TaNb3Mo4 (space group Pmmm), +1.6% uniaxial strain along [010] by DFT (PBEsol) → volume 16.4 Å3/atom
CdGaAlSSe3 (space group P1), -1% (001) biaxial strain by HSE12 → lowest zone-centre optic mode frequency (negative when imaginary) 67.64 cm^-1
NaLi2YAs2 (space group P-3m1) by MACE-MPA-0 (machine-learned potential) → incompressibility 52 GPa
CsK2Cu3As2 (space group R-3m) by WC → volume 24.8 Å3/atom
Fr2LiTl3Cl6 (space group Amm2) by DFT (PBEsol) → mh* (harmonic average over directions) 0.731 m_e
MgFePt2 (space group P4/mmm) by revTPSS → volume 14.5 Å3/atom
CuInBi (space group P63mc) by optB88-vdW (remark: without LO-TO splitting) → maximum zone-center phonon frequency (no LO-TO splitting) 139 cm^-1
antiperovskite Y3InC by PET-OMAD-S (machine-learned potential) → polycrystalline shear modulus in the Voigt-Reuss-Hill approximation 61.95 GPa, isotropic Young's modulus in the Voigt–Reuss–Hill (VRH) scheme 147.2 GPa, stiffness matrix element C11 166.5 GPa, stiffness matrix element C12 34.87 GPa, stiffness matrix element C44 59.51 GPa, Poisson's ratio (Voigt–Reuss–Hill average) 0.188
L21 MnCo2Al, +1.6% (001) biaxial strain by WC → N(E) within ~0.2 eV of EF 0.575 states/eV per atom, ⟨vF⟩ 1.587 10⁵ m/s, spin polarization P close to the Fermi level 78.63 %, largest atomic spin magnetic moment 2.595 μB
LaAgZn2 (space group Fm-3m) by DFT-LDA → E_f -0.25 eV/atom
CaCdZn2S4 (space group Amm2), +1.5% uniaxial strain along [100] by r2SCAN+D4 → average ε∞ 5.011, directionally averaged long-wavelength refractive index 2.239
YIn2AlN4 (space group Cmmm) by DFT (PBEsol) → volume 11.9 Å3/atom
GaAl2P2N (space group Imm2) by HSE06 hybrid DFT → theoretical Eg^dir 1.595 eV, mh* (harmonic average over directions) 0.354 m_e
Ca3MgO4 (space group Pmmm) by r2SCAN meta-GGA → E_f -3.10 eV/atom
LaPtSbO6 (space group P312) by HSE06 hybrid DFT → theoretical energy gap 4.15 eV
MgCd3SSe3 (space group R3m) by DD-RSH-CAM → theoretical energy gap 2.34 eV
RuAl5 (space group I4/mcm) by r2SCAN meta-GGA → E_f -0.35 eV/atom
AgInSn2 (space group Pmm2) by r2SCAN meta-GGA (remark: doubtful) → N(E) within ~0.2 eV of EF 0.355 states/eV per atom
ZnHfO3 (space group Pnma) by HSE06+BSE → real part of the complex refractive index at 589 nm with excitonic effects 2.141
WRu2Ir (space group P4/mmm) by BEEF-vdW → volume 14.6 Å3/atom
Zn2SnSiBiAs3 (space group P1) by BEEF-vdW → E_f -0.07 eV/atom
LaSb2O4Br (space group P4/mmm) by r2SCAN+D3(BJ) → E_f -2.13 eV/atom
CaYZn (space group Cm) by DFT (PBEsol) (remark: doubtful: it relaxed to a cell whose proportions differ from the given one's by over 8%) → volume 27.0 Å3/atom
cubic SrHfO3, external pressure of 10 GPa by HLE16 → theoretical energy gap 4.15 eV [observed: SrHfO3 (cubic perovskite, Pm-3m) at ambient pressure: band gap = 6.1 eV]